DFT results

DFT (r2SCAN) gives Ag3AuO6 in P1 a V/N of 12.7 Å^3/atom.
PET-OMat-S (machine-learned potential) predicts that Ag2AuSn in Cmcm has a V/N of 20.1 Å^3/atom.
PET-OMat-S+D3(BJ) (machine-learned potential) gives As3 Ga4 In2 Sb3 in P31m a V/N of 27.7 Å^3/atom.
rev-vdW-DF2 predicts that F1 I2 La1 in P63/mmc has a V/N of 31.0 Å^3/atom.
OFR2 gives Ge6 Nb2 Ta1 in C222 a V/N of 15.9 Å^3/atom.
hybrid DFT (HSE06) predicts that Cu1 S6 Sc5 Se2 in R3m has a V/N of 22.0 Å^3/atom.
HISS+SOC gives Nb4 S3 Se3 in Pm a V/N of 19.0 Å^3/atom.
DFT-PBEsol gives N4 Nb2 V1 Zr1 in Imm2 a V/N of 10.3 Å^3/atom.
DFT-PBEsol gives Cd2 Mg1 S1 Se2 in Immm a V/N of 20.9 Å^3/atom.
DFT (r2SCAN) gives Hf4 Mg3 N8 Zn1 in C2 a V/N of 13.8 Å^3/atom.
hybrid DFT (HSE06) gives Cd5 S5 Se1 Zn1 in P2 a V/N of 25.0 Å^3/atom.
MACE-MPA-0 (machine-learned potential) predicts that Hf2 In1 in P21/m has a V/N of 21.8 Å^3/atom.